{"formula": "model of the native oxide film on cobalt, wurtzite CoO(0001) with bridging OH at a surface density of 5.7 nm⁻²", "case": "(1,3-cyclohexadiene)(p-cymene)ruthenium adsorbed, supercell area of 1.40 nm²", "xc": "r2SCAN+rVV10", "nearest-neighbor distance from the molecule's Ru to surface H [Å]": 2.61, "Bader charge of the adsorbate [e]": 0.00}